Computed values

When Sr2FeMoO6 (double perovskite, Fm-3m) at ambient pressure is measured, a = 7.888 Å. When Sr2FeMoO6 (double perovskite, P4/mmm) at ambient pressure is measured, the density is 5714 kg/m³. With PBE, we obtain for cubic SFMO (at 4.5 GPa) a lattice parameter a of 7.894 Å, a density ρ of 5.713 g/cc, a mean NN distance of 2.112 Å and a mean distance between the iron site and the 6 closest atoms of 2.015 Å.
Calculations on orthorhombic HfPtSi in Pnma (+1.5% biaxial strain in the (001) plane) with PBEsol yield a lowest q = 0 optical phonon frequency ν_opt (minus sign if imaginary) of 70.71 1/cm.